Calculated properties

PBEsol+SOC gives Cs₂HgPo₂ (#12) (remark: doubtful: it includes the strain energy of another functional's geometry) a formation energy from the elements of -0.58 eV per atom.
HSE06 predicts that MoAgZn₂ (#123) (remark: doubtful: it includes the strain energy of another functional's geometry) has a formation energy from the elements of 0.06 eV per atom.
PBEsol predicts that ordered InP₀.₂₅As₀.₇₅ (#115) has a formation energy from the elements of -0.19 eV per atom.
LDA predicts that Zr₂Pt₂GeSn (#160) (remark: doubtful: it includes the strain energy of another functional's geometry) has a formation energy from the elements of -1.03 eV per atom.
AM05 gives Cs₂AuAs (#63) a formation energy from the elements of -0.44 eV per atom.
MACE-MPA-0 (machine-learned potential) gives ZrNb₅N₆ (#187) a formation energy from the elements of -1.21 eV per atom.
PBEsol gives BaCuBi (P-6m2) a formation energy from the elements of -0.55 eV per atom.
r2SCAN+D3(BJ) predicts that Cu₂CdGeS₂Te₂ (#5) (remark: doubtful: it includes the strain energy of another functional's geometry) has a formation energy from the elements of -0.35 eV per atom.
HSE06 gives ScZr₄Tl (#65) a formation energy from the elements of -0.14 eV per atom.
HSE06 gives Ba₃Zn₂P₄ (#12) a formation energy from the elements of -0.97 eV per atom.
r2SCAN+D3(BJ)-ATM predicts that Zr₆ScGa₂O₃ (#12) has a formation energy from the elements of -1.48 eV per atom.
HSE06 predicts that Y2Ir2Zn (Immm) (remark: doubtful: it includes the strain energy of another functional's geometry) has a formation energy from the elements of -0.88 eV per atom.
PET-OMAD-S (machine-learned potential) predicts that Au₃Ge (#221) has a formation energy from the elements of 0.09 eV per atom.
PET-OMat-S (machine-learned potential) predicts that Hf₄InPtN₂ (#187) has a formation energy from the elements of -1.18 eV per atom.
vdW-DF gives monoclinic hafnium oxide (#14) (remark: doubtful: it includes the strain energy of another functional's geometry) a formation energy from the elements of -3.72 eV per atom. Measurements on it find a formation enthalpy of -1113 kJ/mol (monoclinic, 298 K).
HSE06 gives YIr₂Ga₂ (#139) a formation energy from the elements of -0.86 eV per atom.